Calculated properties

| Formula | Symmetry | Method | Result |
|---|---|---|---|
| Zn₂AgBa | Pmmn | r2SCAN meta-GGA | absorption of a small sphere in water (400 to 700 nm) 30 μm²/μm³; absorption of a small sphere in water (700 to 1350 nm) 4.5 μm²/μm³ |
| LaVO4 | P21/c | r2SCAN meta-GGA | field gradient Vzz (La) 12.7 ×10²¹ V/m²; field gradient's asymmetry (La) 0.42; quadrupole coupling size (La) 63.0 MHz; highest NQR line (La) 13.3 MHz; field gradient Vzz (V) -4.30 ×10²¹ V/m²; field gradient's asymmetry (V) 0.65 |
| Cu2ZnSiS4 | Pc | r2SCAN meta-GGA | distance to the next valence band 0.01 eV |
| AlZn₄Ca₂Ge₃ | P-4m2 | r2SCAN meta-GGA | mean interband ε2 from 800 to 2500 nm 14 |
| IrGdBa₃O₆ | R-3c | r2SCAN meta-GGA | energy above hull 0.0 meV/atom; cohesive energy 5.79 eV/atom; density 7.93 g/cm³; formation energy with spin-orbit coupling -2.675 eV/atom |
| BiPd₂La₂ | P4/mbm | r2SCAN+rVV10 | interband ε2 (0.5 eV) 38; interband ε2 (0.75 eV) 24; interband ε2 (1 eV) 30; interband ε2 (1.25 eV) 28; interband ε2 (1.5 eV) 22; interband ε2 (2 eV) 15 |
| Pb₂CuB₂O₆ | P2₁/c | r2SCAN meta-GGA | elastic constant (C11) 114 GPa; elastic constant (C12) 66.7 GPa; elastic constant (C13) 40.2 GPa; elastic constant (C22) 101 GPa; elastic constant (C23) 32.4 GPa; elastic constant (C33) 76.5 GPa |
| NaTbSi2O6 | P-1 | r2SCAN meta-GGA | bulk over shear modulus 1.67; longitudinal sound speed 5.92 km/s; transverse sound speed 3.42 km/s; mean sound speed 3.79 km/s; Debye temperature 467 K; minimum lattice thermal conductivity 1.2 W/(m K) |
| Cr₈Co₃NiS₁₆ | R3m | r2SCAN meta-GGA | electron mass (in the ab plane) 5.9 m_e |
| C₁₈H₂₀N₈NiO₂ | P-1 | r2SCAN+rVV10 | quadrupole coupling size (O) 10.2 MHz; highest NQR line (O) 2.74 MHz |
| Ga₇Cu₄Sc₃ | C2/m | r2SCAN meta-GGA | elastic constant (C11) 188 GPa; elastic constant (C12) 67.9 GPa; elastic constant (C13) 45.0 GPa; elastic constant (C22) 193 GPa; elastic constant (C23) 81.7 GPa; elastic constant (C33) 192 GPa |
| In₁₂AgSr₂ | P4/nbm | r2SCAN meta-GGA | volume 27.6 Å³ per atom |